Computed values

Mg1 Pd1 Pt6 in Fm-3m, #225, neutral Pd-on-Mg antisite defect (PdMg), 32-atom cell by DFT-HSE06 → electronic density of states near the Fermi level (within about 0.4 eV) 0.854 states/eV per atom
L12 FePd3 by HISS → electronic density of states near the Fermi level (within about 0.4 eV) 0.366 states/eV per atom, spin polarization near E_F -31.30 %, largest atomic spin magnetic moment 3.912 μB; vs observed: ordered moment = 3 μB (for Fe, atomically ordered, neutron diffraction)
Au3 Ge1 Sn4 Sr2 in C222, #21, Cu substitutional on Au (CuAu) (5-fold site), 1 in 9 by DFT-r2SCAN → electronic density of states near the Fermi level (within about 0.4 eV) 0.329 states/eV per atom
zeta′-Au5Sn, Mn substitutional on Au (MnAu) (next to 9 Au and 3 Sn), 1 in 20 by DFT-HSE06 (remark: doubtful) → electronic density of states near the Fermi level (within about 0.4 eV) 0.210 states/eV per atom, M_tot per cell 4.986 μB
Nb1 O6 Pb2 Ti1 in P4/mmm, #123 by DFT-HSE06 → electronic density of states near the Fermi level (within about 0.4 eV) 0.212 states/eV per atom
Gd3S4 in I-43d by SCAN+rVV10 → electronic density of states near the Fermi level (within about 0.4 eV) 1.139 states/eV per atom, spin polarization near E_F -42.77 %, largest atomic spin magnetic moment 6.937 μB
In1 Ti3 in Pm-3n, #223 by DFT-HSE06 → electronic density of states near the Fermi level (within about 0.4 eV) 0.990 states/eV per atom
Ga1 La2 Pt3 Si4 in C222, #21, Lu substitutional on La (LuLa), 1 in 6 by DFT-HSE06 → electronic density of states near the Fermi level (within about 0.4 eV) 0.256 states/eV per atom
Mg3 Rh4 Ti1 in P4/mmm, #123, Pd substitutional on Rh (PdRh), 1 in 16 by WC → electronic density of states near the Fermi level (within about 0.4 eV) 0.382 states/eV per atom
N2 Nb1 Zr1 in P63mc, #186 by WC → electronic density of states near the Fermi level (within about 0.4 eV) 0.394 states/eV per atom
Cu5 Ir1 Ni1 in Cm, #8 by HISS → electronic density of states near the Fermi level (within about 0.4 eV) 0.316 states/eV per atom
Bi2 Hf3 Ni1 Zr3 in P31m, #157 by DFT-r2SCAN → electronic density of states near the Fermi level (within about 0.4 eV) 0.668 states/eV per atom